{"compound": "double perovskite CaHe₂ZrF₆(1 1 0) surface", "system": "9.0 Å film", "method": "r²SCAN", "surface energy [J/m²]": 0.6}
{"compound": "Rb3NiO2", "system": "(100) film, about 9 Å thick, with Cs for the outermost Rb", "method": "optB88-vdW", "theoretical band gap [eV]": 0.0}
{"compound": "Ca2Rh3Al", "space_group": "R-3m", "system": "neutral Al-on-Ca antisite, 24-atom cell", "method": "r²SCAN+SOC", "density of states within about 0.4 eV of the Fermi level [states/eV per atom]": 0.590}
{"compound": "TaW2MoAs6", "space_group": "Cm", "system": "neutral W vacancy (6-fold site), 30-atom cell, from the pure elements", "method": "MS-PBEl", "remark": "doubtful: it includes the strain energy of another functional's geometry", "defect formation energy [eV]": 1.9}
{"compound": "beta′-Mg₉Si₅", "method": "LDA", "density of states within about 0.4 eV of the Fermi level [states/eV per atom]": 0.130}
{"compound": "BaCoS2O8", "space_group": "C2/m", "system": "neutral Co interstitial, 36-atom cell", "method": "r²SCAN", "net spin moment of the cell [μB]": 10, "largest spin moment on one atom [μB]": 2.384}
{"compound": "Pd₅Cu₅B₂", "space_group": "F4̄3m", "system": "neutral Cu vacancy defect (v(Cu)) (14-fold site), 24-atom cell", "method": "BEEF-vdW", "density of states within about 0.4 eV of the Fermi level [states/eV per atom]": 0.342}
{"compound": "Sr3Ta2O7", "space_group": "I4/mmm", "system": "Bi substituting for Ta, 1 in 4", "method": "vdW-DF", "density of states within about 0.4 eV of the Fermi level [states/eV per atom]": 0.279}